First-principles data

1. Ra4GaTe5 (C2/m): r²SCAN formation energy -1.6 eV/atom
2. Ba4SnTeS4 (Pmn21): r²SCAN density 4.63 g/cm³, cohesive energy 4.53 eV/atom
3. (SBr2)(POBr3) (P-1): r²SCAN+D4 formation energy -0.5 eV/atom
4. orthorhombic LaMoO3 (Pnma, No. 62): r²SCAN formation energy -2.8 eV/atom
5. beta-pyrochlore KOs2O6: GGA-PBEsol net magnetic moment 0.0 μB/atom
6. tetragonal PrCoGe (I41md, No. 109): GGA-PBE formation energy -0.5 eV/atom
7. orthorhombic ScNbMn2Ge2 (Pmn21, No. 31): GGA-PBE net magnetic moment 0.0 μB/atom
8. CaAl2Si2-type BaMg2As2: HSEsol formation energy -1.1 eV/atom